DFT results

triclinic NiCO5 (P1, no. 1), two-dimensional structure, 1 layer thick by LDA+U (remark: doubtful: the run may have ended in a false, metastable or unconverged electronic or spin state) => electron affinity 6.1 eV
monoclinic InTaO4, (001) surface plane, 7.8 Å thick by TPSS => electron affinity 3.7 eV
monoclinic LaBiO4 (C2/c, no. 15), (001) surface plane, 8.3 Å thick by DFT-LDA => electron affinity 5.2 eV
orthorhombic GaAl2As2Sb (Imm2, no. 44), (010) surface plane, 12.4 Å thick by HSE06 hybrid DFT => electron affinity 3.9 eV
monoclinic Cs3BAs2 (C2/c, no. 15), (110) surface plane, 13.5 Å thick by DFT (PBEsol) => electron affinity 1.3 eV
cubic RbKNaSb (F-43m, no. 216), (110) surface plane, 11.5 Å thick by MS2 => electron affinity 2.0 eV
rhombohedral Cs5AuAs2 (R-3m, no. 166), (11-20) surface plane, 15.3 Å thick by DFT (PBEsol) => electron affinity 1.7 eV
ThCl4 (I41/a), (001) surface, 12.8 Å film by r2SCAN+SOC => electron affinity 4.6 eV
hexagonal LaYO3 (P6/mmm, no. 191), (10-11) surface plane, 4.0 Å thick by HSE12 => electron affinity 1.0 eV
monoclinic Sr2YTaO6 (P21/c, no. 14), (010) surface plane, 11.7 Å thick by BEEF-vdW => electron affinity 2.6 eV
tetragonal NaBGeO4 (I-4, no. 82), (100) surface plane, 4.8 Å thick by r2SCAN meta-GGA => electron affinity 1.1 eV
monoclinic Sr2AuN (P21/m, no. 11), (010) surface plane, 7.8 Å thick by HISS => electron affinity 2.7 eV
rhombohedral V3AgS6 (R-3, no. 148), (11-20) surface plane, 8.2 Å thick by HSE06 hybrid DFT (remark: doubtful) => electron affinity 5.5 eV
tetragonal GeSc2Te4 (I-4m2, no. 119), (100) surface plane, 5.9 Å thick by DFT-LDA => electron affinity 4.5 eV
monoclinic Hf3PtS8 (P2/m, no. 10), two-dimensional structure, 2 layers thick by r2SCAN meta-GGA => electron affinity 5.1 eV
rhombohedral LiAuH2 (R-3m, no. 166), (11-20) surface plane, 11.0 Å thick by HSE12 (remark: doubtful: the k-points may have missed a band edge, or a crossing of bands) => electron affinity 3.5 eV
monoclinic SrYAgSe3 (P21/m, no. 11), (100) surface plane, 8.0 Å thick by DFT (PBEsol) => electron affinity 4.2 eV
orthorhombic CdZn2S3 (Imm2, no. 44), (100) surface plane, 5.8 Å thick by r2SCAN+D4 => electron affinity 3.6 eV
monoclinic LiTlCl4 (C2/m, no. 12), two-dimensional structure, 2 layers thick by r2SCAN+D4 => electron affinity 5.7 eV
triclinic Pb7S5Se2 (P-1, no. 2), (110) surface plane, 8.2 Å thick by WC => electron affinity 3.6 eV
triclinic LiCN4H2O (P-1, no. 2), two-dimensional structure, 1 layer thick by r2SCAN+D4 => electron affinity 1.3 eV
orthorhombic MgCdS2 (Pna21, no. 33), (010) surface plane, 4.1 Å thick by HSE06 hybrid DFT => electron affinity 3.2 eV
orthorhombic TlMnCl3 (Pnma, no. 62), (001) surface plane, 14.4 Å thick by DFT (PBEsol) => electron affinity 3.7 eV
monoclinic PbHfO3 (P21/m, no. 11), (010) surface plane, 6.9 Å thick by DFT (PBEsol) => electron affinity 2.5 eV